Computed values

[r2SCAN molecular dynamics] fluorinated anatase TiO2(101), with 5.2 terminal F and 5.2 bridging F per nm², recoil ejection of O from the surface, kick along the outward normal to the O atom, which has 3 O-Ti bonds to the surface and lies 1.99 Å below the highest atom, 1.16 nm² cell at 0 K, one trajectory after a recoil of 11.64 eV: greatest force pulling the O back = 7.95 eV/Å, rise of the O at the greatest force = 1.42 Å, angle of its flight from the normal (as the O comes clear) = 18 degrees, kinetic energy of its lateral motion (as the O comes clear) = 0.02 eV, kinetic energy of the slab (as the O comes clear) = 1.18 eV, largest displacement in the slab (as the O comes clear) = 1.03 Å